Relaxed structures from a DFT study of interstitial Cu at the 90° Shockley partial in Ge (Fd-3m)

They can include metastable forms and reference structures, such as a clean host or a free molecule. Learned potentials proposed many of the starting structures, and made any amorphous part.

The defect in the dipole's cell (CuGe576, charge -1), relaxed in r2SCAN:
577
Lattice="19.6666 -19.7399 -0.006 21.9507 19.7399 -0.0039 0 0 16.0607" pbc="T T T"
Ge 17.183 -13.579 0.031
Ge 24.105 -13.558 0.037
Ge 19.493 -12.745 0.029
Ge 26.37 -12.684 0.033
Ge 12.449 -10.304 0.023
Ge 7.798 -6.947 0.045
Ge 10.131 -6.047 0.042
Ge 33.21 -3.038 0.005
Ge 32.046 6.064 0.001
Ge 34.393 6.926 0.024
Ge 27.408 9.456 -0.001
Ge 29.748 10.289 0.023
Ge 15.84 12.719 0.029
Ge 22.717 12.741 0.023
Ge 18.125 13.548 0.012
Ge 25.028 13.566 0.035
Ge 18.05 15.99 0.045
Ge 21.94 -16.859 0.08
Ge 17.28 -16.039 0.067
Ge 10.122 -3.523 0.065
Ge 5.286 -2.869 0.099
Ge 39.79 -0.423 0.075
Ge 37.483 0.373 0.141
Ge 36.937 2.807 0.063
Ge 9.038 3.033 0.114
Ge 4.541 3.729 0.091
Ge 24.932 16.027 0.071
Ge 20.318 16.85 0.054
Ge 4.954 -0.408 0.25
Ge 2.603 0.42 0.169
Ge 9.491 0.654 0.539
Cu 34.292 0.075 0.946
Ge 11.862 0.671 1.494
Ge 16.437 -0.418 1.777
Ge 20.758 -3.714 1.923
Ge 27.618 -3.702 1.933
Ge 13.727 -3.635 1.9
Ge 16.127 -2.869 1.902
Ge 23.087 -2.867 1.925
Ge 29.932 -2.937 1.94
Ge 30.086 -0.454 1.851
Ge 23.335 -0.41 1.883
Ge 18.793 0.411 1.85
Ge 25.671 0.427 1.867
Ge 19.088 2.864 1.905
Ge 26.037 2.873 1.936
Ge 12.304 3.053 1.868
Ge 21.42 3.705 1.923
Ge 28.437 3.65 1.948
Ge 14.616 3.759 1.887
Ge 14.675 6.199 1.929
Ge 10.121 7.112 1.945
Ge 20.663 -13.567 2.04
Ge 15.941 -12.817 2.026
Ge 22.955 -12.73 2.038
Ge 15.94 -10.325 1.999
Ge 22.918 -10.273 2
Ge 29.778 -10.212 1.95
Ge 18.275 -9.487 1.992
Ge 11.282 -9.435 2.03
Ge 25.209 -9.422 1.994
Ge 32.095 -7.076 1.955
Ge 18.317 -7.014 1.957
Ge 25.232 -6.973 1.965
Ge 11.301 -6.923 2.036
Ge 20.647 -6.179 1.955
Ge 27.532 -6.151 1.95
Ge 34.351 -6.174 2.02
Ge 13.659 -6.123 1.956
Ge 36.608 -2.897 2.047
Ge 36.232 -0.481 2.047
Ge 35.564 3.494 2.042
Ge 35.552 6.026 2.029
Ge 28.524 6.13 1.982
Ge 21.536 6.167 1.955
Ge 30.889 6.915 2.027
Ge 16.976 7.001 1.95
Ge 23.866 6.995 1.968
Ge 16.998 9.447 1.984
Ge 30.911 9.424 2.03
Ge 23.905 9.46 1.997
Ge 12.437 10.249 1.957
Ge 19.293 10.28 1.994
Ge 26.234 10.28 2.01
Ge 19.261 12.733 2.026
Ge 26.215 12.753 2.039
Ge 21.555 13.563 2.036
Ge 18.484 -16.866 2.074
Ge 20.771 -16.025 2.079
Ge 6.59 -6.146 2.058
Ge 6.515 -3.671 2.093
Ge 34.332 -3.719 2.064
Ge 8.833 -2.77 2.111
Ge 40.773 0.412 2.14
Ge 33.088 2.737 2.057
Ge 5.691 2.897 2.109
Ge 7.911 3.83 2.11
Ge 7.851 6.262 2.051
Ge 21.456 16.018 2.069
Ge 23.745 16.853 2.087
Ge 1.499 -0.422 2.177
Ge 32.4 0.32 2.285
Ge 6.064 0.445 2.281
Ge 8.44 -0.325 2.474
Ge 12.927 -0.312 3.578
Ge 15.322 0.424 3.759
Ge 30.94 -6.312 3.948
Ge 30.945 -3.909 3.943
Ge 17.273 -3.709 3.917
Ge 24.191 -3.703 3.938
Ge 19.63 -2.882 3.927
Ge 26.501 -2.879 3.934
Ge 12.56 -2.764 3.898
Ge 19.898 -0.425 3.873
Ge 26.675 -0.422 3.908
Ge 22.239 0.424 3.898
Ge 28.983 0.354 3.858
Ge 15.663 2.872 3.887
Ge 22.543 2.878 3.934
Ge 17.98 3.696 3.916
Ge 24.899 3.711 3.947
Ge 11.256 3.938 3.901
Ge 11.26 6.341 3.941
Ge 13.575 7.041 3.942
Ge 17.164 -13.588 4.036
Ge 19.478 -12.756 4.036
Ge 26.371 -12.685 4.047
Ge 12.446 -10.31 4.031
Ge 19.449 -10.293 4.004
Ge 26.337 -10.252 4.004
Ge 14.783 -9.47 4.002
Ge 21.76 -9.459 4
Ge 28.626 -9.436 3.96
Ge 14.818 -6.981 3.966
Ge 21.789 -6.999 3.969
Ge 28.625 -7.018 3.953
Ge 17.169 -6.177 3.959
Ge 24.096 -6.158 3.967
Ge 29.542 2.783 3.984
Ge 18.086 6.155 3.953
Ge 25.016 6.175 3.976
Ge 34.386 6.916 4.036
Ge 20.398 6.99 3.966
Ge 27.368 6.982 3.992
Ge 20.435 9.45 3.997
Ge 13.578 9.46 3.964
Ge 27.407 9.462 4.017
Ge 15.864 10.283 3.989
Ge 22.746 10.279 4.009
Ge 29.749 10.288 4.04
Ge 15.828 12.723 4.02
Ge 22.718 12.74 4.039
Ge 18.109 13.555 4.04
Ge 21.942 -16.859 4.093
Ge 17.253 -16.05 4.058
Ge 24.106 -13.558 4.051
Ge 7.8 -6.948 4.06
Ge 10.132 -6.048 4.056
Ge 10.124 -3.523 4.08
Ge 33.157 -2.977 4.102
Ge 5.288 -2.871 4.113
Ge 39.598 -0.428 4.126
Ge 37.214 0.374 4.11
Ge 36.888 2.83 4.057
Ge 9.039 3.032 4.129
Ge 31.99 3.554 4.103
Ge 4.542 3.729 4.105
Ge 32.035 6.065 4.07
Ge 25.03 13.564 4.052
Ge 18.023 16 4.074
Ge 24.934 16.024 4.086
Ge 20.287 16.855 4.08
Ge 2.614 0.422 4.183
Ge 4.961 -0.409 4.264
Ge 32.543 -0.641 4.572
Ge 9.495 0.654 4.553
Ge 11.864 0.671 5.508
Ge 30.25 -0.677 5.647
Ge 16.435 -0.418 5.796
Ge 27.558 -3.766 5.943
Ge 20.761 -3.708 5.942
Ge 13.728 -3.636 5.915
Ge 29.86 -3.062 5.932
Ge 16.127 -2.87 5.919
Ge 23.09 -2.865 5.948
Ge 23.322 -0.408 5.925
Ge 18.79 0.41 5.875
Ge 25.649 0.435 5.929
Ge 19.087 2.862 5.923
Ge 12.304 3.054 5.883
Ge 21.418 3.705 5.945
Ge 14.615 3.759 5.903
Ge 14.674 6.199 5.946
Ge 20.654 -13.572 6.05
Ge 15.987 -12.76 6.042
Ge 22.947 -12.738 6.05
Ge 15.964 -10.286 6.015
Ge 22.908 -10.284 6.013
Ge 29.774 -10.215 5.966
Ge 18.293 -9.465 6.008
Ge 11.285 -9.437 6.044
Ge 25.198 -9.44 6.008
Ge 32.084 -7.076 5.964
Ge 18.326 -6.999 5.973
Ge 25.214 -6.999 5.977
Ge 11.303 -6.924 6.05
Ge 20.654 -6.17 5.973
Ge 27.512 -6.197 5.961
Ge 34.356 -6.232 6.035
Ge 13.66 -6.124 5.97
Ge 26.026 2.88 5.965
Ge 28.42 3.667 5.988
Ge 28.517 6.143 6.008
Ge 21.536 6.166 5.973
Ge 16.973 7.005 5.961
Ge 23.865 6.996 5.988
Ge 10.12 7.11 5.96
Ge 16.996 9.452 5.992
Ge 23.906 9.46 6.015
Ge 12.431 10.248 5.969
Ge 19.293 10.279 6.008
Ge 26.235 10.281 6.029
Ge 19.259 12.731 6.04
Ge 21.551 13.567 6.047
Ge 18.465 -16.862 6.075
Ge 20.759 -16.028 6.084
Ge 13.66 -13.6 6.054
Ge 6.592 -6.147 6.073
Ge 34.301 -3.799 6.084
Ge 6.518 -3.672 6.107
Ge 36.533 -2.896 6.079
Ge 8.835 -2.77 6.125
Ge 40.745 0.416 6.117
Ge 33.357 2.797 6.098
Ge 5.693 2.897 6.122
Ge 35.691 3.666 6.067
Ge 7.912 3.831 6.125
Ge 7.851 6.262 6.066
Ge 30.879 6.937 6.066
Ge 30.908 9.438 6.056
Ge 26.217 12.752 6.055
Ge 21.455 16.024 6.08
Ge 23.744 16.855 6.096
Ge 1.481 -0.421 6.165
Ge 36.143 -0.444 6.181
Ge 6.072 0.446 6.292
Ge 33.753 0.356 6.415
Ge 8.445 -0.325 6.488
Ge 12.925 -0.313 7.593
Ge 29.269 0.311 7.735
Ge 15.318 0.424 7.776
Ge 17.274 -3.705 7.936
Ge 19.632 -2.879 7.947
Ge 26.53 -2.863 7.946
Ge 12.56 -2.765 7.913
Ge 19.896 -0.422 7.901
Ge 26.864 -0.415 7.857
Ge 22.238 0.426 7.935
Ge 15.66 2.872 7.903
Ge 17.976 3.697 7.93
Ge 11.256 3.94 7.916
Ge 19.461 -10.279 8.021
Ge 26.338 -10.251 8.019
Ge 14.791 -9.458 8.02
Ge 21.771 -9.449 8.017
Ge 28.628 -9.435 7.978
Ge 14.821 -6.972 7.984
Ge 21.802 -6.989 7.985
Ge 28.63 -7.016 7.972
Ge 30.947 -6.311 7.968
Ge 17.173 -6.171 7.976
Ge 24.112 -6.148 7.982
Ge 30.948 -3.91 7.952
Ge 24.213 -3.689 7.957
Ge 29.633 2.771 7.951
Ge 22.542 2.88 7.957
Ge 24.899 3.711 7.976
Ge 18.084 6.156 7.964
Ge 25.015 6.176 7.998
Ge 11.259 6.342 7.957
Ge 13.574 7.046 7.958
Ge 20.396 6.99 7.981
Ge 27.367 6.981 8.018
Ge 20.434 9.449 8.01
Ge 13.576 9.467 7.979
Ge 27.408 9.462 8.038
Ge 15.869 10.272 8.006
Ge 22.744 10.282 8.022
Ge 15.838 12.706 8.041
Ge 22.718 12.743 8.049
Ge 18.111 13.564 8.048
Ge 21.937 -16.858 8.1
Ge 17.289 -16.027 8.082
Ge 17.184 -13.565 8.055
Ge 24.104 -13.557 8.064
Ge 19.495 -12.741 8.054
Ge 26.37 -12.685 8.061
Ge 12.452 -10.292 8.052
Ge 7.8 -6.943 8.079
Ge 10.134 -6.048 8.071
Ge 10.126 -3.524 8.094
Ge 33.179 -3.009 8.112
Ge 5.289 -2.868 8.124
Ge 39.654 -0.417 8.133
Ge 37.3 0.412 8.149
Ge 36.933 2.872 8.084
Ge 9.039 3.033 8.145
Ge 32.082 3.529 8.087
Ge 4.539 3.729 8.115
Ge 32.067 6.05 8.069
Ge 34.405 6.944 8.06
Ge 29.747 10.296 8.062
Ge 25.029 13.568 8.063
Ge 18.021 16.016 8.083
Ge 24.935 16.028 8.096
Ge 20.291 16.859 8.09
Ge 2.609 0.423 8.174
Ge 4.959 -0.407 8.266
Ge 32.753 -0.625 8.536
Ge 9.498 0.656 8.567
Ge 11.864 0.671 9.524
Ge 30.417 -0.622 9.664
Ge 16.429 -0.417 9.813
Ge 13.726 -3.634 9.932
Ge 29.925 -3.008 9.947
Ge 16.126 -2.868 9.935
Ge 23.407 -0.407 9.915
Ge 18.78 0.414 9.892
Ge 25.78 0.415 9.902
Ge 19.08 2.867 9.939
Ge 12.303 3.053 9.899
Ge 14.614 3.761 9.919
Ge 15.973 -10.274 10.031
Ge 22.921 -10.271 10.029
Ge 29.775 -10.213 9.984
Ge 18.301 -9.456 10.024
Ge 25.211 -9.424 10.024
Ge 32.088 -7.071 9.989
Ge 18.334 -6.991 9.989
Ge 25.236 -6.978 9.994
Ge 20.663 -6.163 9.988
Ge 27.536 -6.164 9.978
Ge 13.661 -6.12 9.987
Ge 20.774 -3.701 9.957
Ge 27.606 -3.723 9.959
Ge 23.107 -2.858 9.962
Ge 26.071 2.868 9.965
Ge 28.481 3.624 9.978
Ge 21.411 3.708 9.96
Ge 28.541 6.114 10.01
Ge 14.673 6.201 9.961
Ge 21.531 6.168 9.987
Ge 16.975 6.997 9.976
Ge 23.859 7.001 10.002
Ge 10.119 7.112 9.977
Ge 17.001 9.44 10.006
Ge 23.903 9.464 10.028
Ge 12.431 10.253 9.989
Ge 19.293 10.279 10.019
Ge 26.231 10.287 10.042
Ge 19.263 12.732 10.047
Ge 18.491 -16.851 10.096
Ge 20.779 -16.017 10.102
Ge 13.678 -13.588 10.073
Ge 20.668 -13.56 10.067
Ge 16.001 -12.746 10.06
Ge 22.959 -12.727 10.066
Ge 11.288 -9.429 10.063
Ge 11.303 -6.919 10.068
Ge 34.367 -6.241 10.051
Ge 6.589 -6.14 10.087
Ge 34.317 -3.812 10.1
Ge 6.517 -3.667 10.12
Ge 36.549 -2.895 10.093
Ge 8.835 -2.77 10.138
Ge 40.797 0.429 10.122
Ge 33.401 2.771 10.111
Ge 5.689 2.898 10.135
Ge 35.714 3.679 10.09
Ge 7.909 3.832 10.139
Ge 7.849 6.264 10.081
Ge 30.901 6.919 10.069
Ge 30.916 9.429 10.066
Ge 26.215 12.757 10.068
Ge 21.556 13.565 10.06
Ge 21.46 16.021 10.09
Ge 23.749 16.855 10.108
Ge 1.515 -0.418 10.172
Ge 36.252 -0.433 10.194
Ge 6.072 0.447 10.298
Ge 33.9 0.34 10.424
Ge 8.445 -0.325 10.498
Ge 12.919 -0.312 11.611
Ge 29.398 0.284 11.842
Ge 15.312 0.425 11.792
Ge 17.279 -3.702 11.949
Ge 12.557 -2.764 11.93
Ge 19.917 -0.42 11.897
Ge 26.937 -0.401 11.891
Ge 22.271 0.423 11.915
Ge 15.658 2.872 11.919
Ge 17.974 3.7 11.949
Ge 11.253 3.937 11.931
Ge 19.467 -10.273 12.036
Ge 26.345 -10.241 12.036
Ge 14.795 -9.453 12.036
Ge 21.777 -9.443 12.032
Ge 28.635 -9.419 11.995
Ge 14.824 -6.969 11.999
Ge 21.81 -6.982 12
Ge 28.644 -6.996 11.99
Ge 30.958 -6.273 11.989
Ge 17.177 -6.168 11.991
Ge 24.12 -6.139 11.997
Ge 30.99 -3.863 11.98
Ge 24.233 -3.681 11.97
Ge 19.637 -2.875 11.957
Ge 26.551 -2.842 11.962
Ge 29.661 2.762 11.981
Ge 22.551 2.879 11.958
Ge 24.909 3.706 11.966
Ge 18.082 6.159 11.985
Ge 25.018 6.172 12
Ge 11.258 6.34 11.972
Ge 13.572 7.046 11.975
Ge 20.395 6.992 11.996
Ge 27.371 6.976 12.01
Ge 20.434 9.449 12.024
Ge 13.575 9.467 11.997
Ge 27.408 9.46 12.041
Ge 15.874 10.258 12.018
Ge 22.744 10.281 12.038
Ge 21.945 -16.853 12.12
Ge 17.307 -16.019 12.102
Ge 17.195 -13.558 12.073
Ge 24.109 -13.551 12.081
Ge 19.504 -12.734 12.07
Ge 26.375 -12.677 12.078
Ge 12.457 -10.289 12.068
Ge 7.797 -6.941 12.088
Ge 10.132 -6.046 12.088
Ge 10.122 -3.522 12.111
Ge 33.232 -2.969 12.119
Ge 5.291 -2.868 12.139
Ge 39.733 -0.415 12.136
Ge 37.414 0.425 12.142
Ge 36.957 2.874 12.102
Ge 32.104 3.521 12.091
Ge 4.545 3.735 12.134
Ge 32.083 6.044 12.08
Ge 34.416 6.948 12.076
Ge 29.746 10.298 12.065
Ge 15.85 12.686 12.05
Ge 22.72 12.741 12.064
Ge 18.12 13.554 12.059
Ge 25.03 13.567 12.079
Ge 18.036 16.003 12.093
Ge 24.938 16.027 12.11
Ge 20.305 16.855 12.102
Ge 2.634 0.429 12.186
Ge 9.035 3.032 12.159
Ge 4.973 -0.406 12.278
Ge 32.842 -0.563 12.504
Ge 9.486 0.654 12.585
Ge 11.855 0.671 13.541
Ge 16.436 -0.417 13.821
Ge 13.726 -3.635 13.946
Ge 16.127 -2.868 13.948
Ge 30.498 -0.625 13.883
Ge 23.389 -0.407 13.919
Ge 18.794 0.412 13.893
Ge 25.746 0.421 13.889
Ge 12.301 3.052 13.914
Ge 14.612 3.759 13.934
Ge 15.976 -10.273 14.047
Ge 22.921 -10.27 14.046
Ge 29.775 -10.211 13.998
Ge 18.303 -9.454 14.04
Ge 25.212 -9.421 14.04
Ge 32.084 -7.059 14.008
Ge 18.335 -6.99 14.004
Ge 25.237 -6.974 14.01
Ge 20.664 -6.162 14.002
Ge 27.537 -6.155 13.996
Ge 13.66 -6.122 14.003
Ge 20.776 -3.7 13.969
Ge 27.612 -3.711 13.978
Ge 29.936 -3.011 13.99
Ge 23.11 -2.859 13.971
Ge 19.088 2.865 13.95
Ge 26.053 2.872 13.967
Ge 28.447 3.65 13.963
Ge 21.421 3.706 13.967
Ge 28.528 6.13 14.011
Ge 14.673 6.2 13.976
Ge 21.536 6.168 14
Ge 16.973 7.005 13.998
Ge 23.866 6.995 14.012
Ge 10.119 7.113 13.992
Ge 16.997 9.451 14.032
Ge 23.905 9.46 14.042
Ge 12.429 10.261 14.004
Ge 19.295 10.276 14.035
Ge 18.49 -16.854 14.12
Ge 20.778 -16.017 14.124
Ge 13.689 -13.585 14.089
Ge 20.667 -13.561 14.086
Ge 16.008 -12.744 14.078
Ge 22.959 -12.726 14.084
Ge 11.286 -9.433 14.078
Ge 11.303 -6.921 14.083
Ge 34.38 -6.268 14.057
Ge 6.589 -6.145 14.103
Ge 34.341 -3.853 14.082
Ge 6.513 -3.67 14.139
Ge 36.568 -2.919 14.103
Ge 40.848 0.434 14.133
Ge 33.425 2.791 14.121
Ge 35.736 3.685 14.113
Ge 7.85 6.264 14.098
Ge 30.886 6.936 14.057
Ge 30.91 9.439 14.069
Ge 26.234 10.28 14.054
Ge 19.267 12.726 14.062
Ge 26.215 12.753 14.084
Ge 21.559 13.562 14.075
Ge 21.469 16.015 14.104
Ge 23.756 16.854 14.121
Ge 8.831 -2.769 14.157
Ge 1.547 -0.417 14.183
Ge 36.422 -0.448 14.175
Ge 5.69 2.898 14.154
Ge 7.909 3.831 14.156
Ge 6.058 0.446 14.325
Ge 34.138 0.409 14.365
Ge 8.435 -0.325 14.521
Ge 12.924 -0.312 15.623
Ge 32.462 -0.721 15.801
Ge 15.32 0.424 15.803
Ge 29.173 0.353 15.795
Ge 12.558 -2.764 15.944
Ge 19.907 -0.424 15.909
Ge 26.805 -0.398 15.92
Ge 22.253 0.423 15.924
Ge 15.662 2.871 15.932
Ge 11.255 3.939 15.947
Ge 21.77 -9.449 16.049
Ge 28.624 -9.434 16.01
Ge 14.819 -6.978 16.015
Ge 21.802 -6.989 16.015
Ge 28.622 -7.015 16.006
Ge 30.932 -6.307 16.02
Ge 17.171 -6.175 16.005
Ge 24.111 -6.144 16.013
Ge 30.963 -3.906 16.016
Ge 17.275 -3.707 15.962
Ge 24.219 -3.688 15.987
Ge 19.633 -2.88 15.969
Ge 26.533 -2.851 15.982
Ge 29.574 2.799 15.977
Ge 22.549 2.878 15.973
Ge 32.008 3.556 16.044
Ge 17.979 3.697 15.96
Ge 24.908 3.705 15.981
Ge 18.086 6.157 15.999
Ge 25.019 6.171 16.017
Ge 11.26 6.342 15.986
Ge 13.575 7.046 15.987
Ge 20.398 6.991 16.011
Ge 27.373 6.973 16.029
Ge 13.579 9.467 16.008
Ge 20.434 9.451 16.042
Ge 15.869 10.281 16.047
Ge 19.459 -10.284 16.053
Ge 26.337 -10.25 16.052
Ge 14.786 -9.465 16.05
Ge 22.745 10.28 16.053
